Simulation summary

formula, symmetry, theory, remark, spin moment at the Tm site [μ_B], observed
hcp Tm, P63/mmc, PBE0, 4f moments left out, 0.38, "ordered moment = 7 μB (hexagonal, for Tm, neutron diffraction)"